First-principles data

Pd-Cu-In compound Pd2CuIn4 in R-3m, (10-11) surface, 3.6 Å film
functional: r2SCAN+SOC
remark: doubtful
density of states within about 0.2 eV of the Fermi level: 0.480 states/eV per atom

Hf-Ru-In compound Hf5Ru4In in P4/mmm
functional: GGA-PBEsol
density of states within about 0.2 eV of the Fermi level: 0.352 states/eV per atom